Compound, Symmetry, Theory, Absorptive part of the interband relative permittivity at 0.5 eV, Absorptive part of the interband relative permittivity at 0.75 eV, Absorptive part of the interband relative permittivity at 1 eV, Absorptive part of the interband relative permittivity at 1.25 eV, Absorptive part of the interband relative permittivity at 1.5 eV, Absorptive part of the interband relative permittivity at 2 eV
La₃Pd₂Si₄Zn₂, Immm, r2SCAN, 68, 36, 18, 14, 15, 14